Calculations on Ir on Hf's site in monoclinic HfO2 (space group P21/c) with DFT-r2SCAN (remark: this charge state isn't settled) yield a nearest-neighbour Ir–O distance, charge state +2 of 1.89 Å and a displacement of Ir from the lattice site in charge state +2 of 0.24 Å.